DFT results

BaAg2InSe4 (#121)
functional: r2SCAN
enthalpy of formation: -0.90 eV atom⁻¹

SrAl2As2 (#194)
functional: HSE06
remark: doubtful: it includes the strain energy of another functional's geometry
enthalpy of formation: -0.80 eV atom⁻¹

La2Y3 (#166)
functional: r2SCAN+SOC
enthalpy of formation: 0.02 eV atom⁻¹

K2Rb3AuO2Te (#25)
functional: PBEsol
enthalpy of formation: -1.04 eV atom⁻¹